DD-r2SCAN gives interstitial N in monoclinic HfO2 (space group P21/c) (in its lowest form at each charge) (remark: the supercell may bias an open shell's anisotropy; not checked against measurements) a formation energy shift per percent of tensile biaxial (001) strain, q = +2, at EF = EV of -109 meV/% and a strain coefficient of the formation energy for uniaxial stress along [100], tension positive, charge state q = +2, EF = VBM of 14 meV/%.